Simulation summary

DFT (PBEsol) run on polar orthorhombic (Pca21) HfO2 with Sc on 12.5% of the cation sites and compensating vacancies on 3.12% of the O sites, (001) film at 0% biaxial strain, one quasi-random Hf28Sc4O62 cell, uniform polarization reversal with the polar and spacer layers swapping roles (remark: not checked against measurements) finished: switching barrier = 56.8 meV per formula unit, energy of the reversed state relative to the start, with the dopants left in place = 30.2 meV per formula unit, spontaneous polarization (half the charge switched along c) = 45.4 μC/cm²
r²SCAN+rVV10 run on polar Pca2₁ phase of HfO2 doped with N on 3.12% of anion sites and compensated by vacancies on 1.56% of O sites, (111) film at 0% biaxial strain, Hf32O61N2 cell, lowest unconstrained path found for polarization reversal in 32 formula units (remark: not checked against measurements) finished: switching barrier = 54.2 meV per formula unit
DFT (r2SCAN) run on polar orthorhombic (Pca21) ZrO2 with uncompensated vacancies on 3.12% of the O sites, (111) film at -2% biaxial strain, Zr32O62 cell, uniform polarization reversal through the tetragonal structure (remark: not checked against measurements) finished: switching barrier = 41.2 meV per formula unit, energy of the reversed state relative to the start, with the dopants left in place = -2.3 meV per formula unit, spontaneous polarization (half the charge switched along c) = 58.3 μC/cm²
HSE06 on r²SCAN+rVV10 geometries run on polar Pca2₁ phase of HfO2 with 3.12 cat.% Sc and 3.12 cat.% V, stress-free, single Hf30ScVO64 special quasirandom structure, collective polarization reversal through the nonpolar tetragonal intermediate (remark: not checked against measurements) finished: switching barrier = 49.7 meV per formula unit
HSE06 on r²SCAN+rVV10 geometries run on Zn/Ti co-substituted wurtzite Al0.75Sc0.25N with cation-site fractions of 8.33% Zn and 8.33% Ti, no applied stress, one quasirandom Al28Sc12Ti4Zn4N48 supercell, lowest-energy route found for polarity inversion of 48 f.u., path unconstrained (remark: not checked against measurements) finished: switching barrier = 63.0 meV per formula unit
HSE06 on r²SCAN+rVV10 geometries run on Pca21 Y:HfO2 (6.25% Y on the cation sublattice, 1.56% compensating V_O on the O sublattice, dopants filling adjacent (001) cation planes in sequence), stress-free Hf30Y2O63 supercell, lowest-barrier unconstrained polarization reversal pathway found in 32 f.u. (remark: not checked against measurements) finished: switching barrier = 51.3 meV per formula unit
DFT-LDA run on polar orthorhombic (Pca21) ZrO2 with N on 3.12% of the anion sites and compensating vacancies on 1.56% of the O sites, (111) film at 0% biaxial strain, Zr32O61N2 cell, lowest unconstrained path found for polarization reversal in 32 formula units (remark: not checked against measurements; its saddle is one of uniform reversal) finished: switching barrier = 24.9 meV per formula unit
DFT (r2SCAN) run on Ca/Si co-substituted wurtzite AlN with cation-site fractions of 16.7% Ca and 16.7% Si, (0001) film, biaxial strain ε = -1%, one Al32Ca8Si8N48 quasirandom cell, lowest-lying unconstrained +P to −P path found, 48 f.u. (remark: not checked against measurements) finished: switching barrier = 68.6 meV per formula unit
DFT (r2SCAN) run on polar orthorhombic (Pca21) ZrO2 with Er on 6.25% of the cation sites and compensating vacancies on 1.56% of the O sites, (001) film at 0% biaxial strain, one quasi-random Zr30Er2O63 cell, uniform polarization reversal through the tetragonal structure (remark: not checked against measurements) finished: switching barrier = 31.5 meV per formula unit, energy of the reversed state relative to the start, with the dopants left in place = 12.4 meV per formula unit, spontaneous polarization (half the charge switched along c) = 46.5 μC/cm²
r²SCAN+rVV10 run on wurtzite BeO doped with 4.17% Mg on the cation sites, σ = 0, Be46Mg2O48 SQS (one configuration), homogeneous P reversal, wurtzite → h-BN-like → inverted wurtzite (remark: not checked against measurements) finished: switching barrier = 285.3 meV per formula unit, energy of the reversed state relative to the start, with the dopants left in place = 0.0 meV per formula unit
r²SCAN+rVV10 run on Ca/Sn co-substituted wurtzite GaN with cation-site fractions of 16.7% Ca and 16.7% Sn, σ = 0, Ga32Ca8Sn8N48 SQS (one configuration), homogeneous P reversal, wurtzite → h-BN-like → inverted wurtzite (remark: not checked against measurements) finished: switching barrier = 316.0 meV per formula unit, energy of the reversed state relative to the start, with the dopants left in place = -2.7 meV per formula unit, spontaneous polarization (half the charge switched along c) = 119.7 μC/cm²
r²SCAN+rVV10 run on polar Pca2₁ phase of HfO2 with 6.25 cat.% Mg and 12.5 cat.% Ta, stress-free, single Hf26Ta4Mg2O64 special quasirandom structure, collective polarization reversal through the nonpolar tetragonal intermediate (remark: not checked against measurements; the tetragonal structure is distorted) finished: switching barrier = 72.1 meV per formula unit, energy of the reversed state relative to the start, with the dopants left in place = -7.8 meV per formula unit, spontaneous polarization (half the charge switched along c) = 52.8 μC/cm²
HSE06 on r²SCAN+rVV10 geometries run on wurtzite GaN with Be on 12.5% of the cation sites and Ti on 12.5% of the cation sites, stress-free, one quasi-random Ga36Be6Ti6N48 cell, lowest unconstrained path found for polarization reversal in 48 formula units (remark: not checked against measurements) finished: switching barrier = 83.2 meV per formula unit
DFT (r2SCAN) run on w-Al0.75Sc0.25N with 6.25% O on the anion sublattice and 2.08% compensating vacancies on the cation sublattice, (0001) film, biaxial strain ε = +3%, one Al35Sc12N45O3 quasirandom cell, lowest-lying unconstrained +P to −P path found, 48 f.u. (remark: not checked against measurements) finished: switching barrier = 52.1 meV per formula unit
DFT (r2SCAN) run on polar orthorhombic (Pca21) Hf0.5Zr0.5O2 with uncompensated vacancies on 1.56% of the O sites, (111) film at -2% biaxial strain, one quasi-random Hf16Zr16O63 cell, uniform polarization reversal with oxygen crossing the cation planes, through Pbcm (remark: not checked against measurements) finished: switching barrier = 137.9 meV per formula unit, energy of the reversed state relative to the start, with the dopants left in place = 3.2 meV per formula unit, spontaneous polarization (half the charge switched along c) = 65.8 μC/cm²
DFT (r2SCAN) run on polar orthorhombic (Pca21) ZrO2 with Mg on 3.12% of the cation sites and W on 3.12% of the cation sites, stress-free, one quasi-random Zr30MgWO64 cell, uniform polarization reversal with the polar and spacer layers swapping roles (remark: not checked against measurements; another path to the same state is lower) finished: switching barrier = 55.4 meV per formula unit
HSE06 on r²SCAN+rVV10 geometries run on Mg/Ge co-substituted wurtzite AlN with cation-site fractions of 25% Mg and 25% Ge, σ = 0, Al24Mg12Ge12N48 SQS (one configuration), homogeneous P reversal, wurtzite → h-BN-like → inverted wurtzite (remark: not checked against measurements) finished: switching barrier = 269.2 meV per formula unit
DFT (r2SCAN) run on polar Pca2₁ phase of ZrO2 with 3.12 cat.% Sr and 3.12 cat.% W, no applied stress, one quasirandom Zr30SrWO64 supercell, lowest-energy route found for polarity inversion of 32 f.u., path unconstrained (remark: not checked against measurements) finished: switching barrier = 13.0 meV per formula unit
DFT-LDA run on wurtzite Al0.75Sc0.25N with Ca on 4.17% of the cation sites and Si on 4.17% of the cation sites, stress-free, one quasi-random Al32Sc12Si2Ca2N48 cell, uniform polarization reversal through the layered hexagonal structure (remark: not checked against measurements) finished: switching barrier = 96.6 meV per formula unit, energy of the reversed state relative to the start, with the dopants left in place = 15.6 meV per formula unit, spontaneous polarization (half the charge switched along c) = 114.7 μC/cm²
HSE06 on r²SCAN+rVV10 geometries run on polar orthorhombic (Pca21) HfO2 with Sc on 6.25% of the cation sites and P on 6.25% of the cation sites, stress-free, one quasi-random Hf28Sc2P2O64 cell, uniform polarization reversal through the tetragonal structure (remark: not checked against measurements; the path passes a structure below both polar states; the tetragonal structure is distorted) finished: switching barrier = 26.3 meV per formula unit
DFT (PBEsol) run on Ca/Ge co-substituted wurtzite GaN with cation-site fractions of 25% Ca and 25% Ge, σ = 0, Ga24Ca12Ge12N48 SQS (one configuration), homogeneous P reversal, wurtzite → h-BN-like → inverted wurtzite (remark: not checked against measurements) finished: switching barrier = 307.5 meV per formula unit, energy of the reversed state relative to the start, with the dopants left in place = 8.0 meV per formula unit, spontaneous polarization (half the charge switched along c) = 118.3 μC/cm²
DFT (PBEsol) run on polar Pca2₁ phase of ZrO2 with 6.25 cat.% La and 6.25 cat.% Ta, (001) film, biaxial strain ε = 0%, one Zr28La2Ta2O64 quasirandom cell, lowest-lying unconstrained +P to −P path found, 32 f.u. (remark: not checked against measurements) finished: switching barrier = 19.2 meV per formula unit
DFT-LDA run on polar Pca2₁ phase of ZrO2 with 6.25 cat.% Ca and 6.25 cat.% W, stress-free, single Zr28Ca2W2O64 special quasirandom structure, collective polarization reversal through the Pbcm intermediate with oxygen crossing the cation planes (remark: not checked against measurements) finished: switching barrier = 121.2 meV per formula unit, energy of the reversed state relative to the start, with the dopants left in place = 0.0 meV per formula unit, spontaneous polarization (half the charge switched along c) = 66.7 μC/cm²
DFT (r2SCAN) run on wurtzite AlN doped with Hf (6.25% of cation sites), charge-compensated by cation vacancies (2.08% of cation sites), film orientation (0001), biaxial strain -3%, one Al44Hf3N48 SQS, switching path: uniform, via layered hexagonal (remark: not checked against measurements) finished: switching barrier = 580.0 meV per formula unit, energy of the reversed state relative to the start, with the dopants left in place = 3.6 meV per formula unit, spontaneous polarization (half the charge switched along c) = 142.7 μC/cm²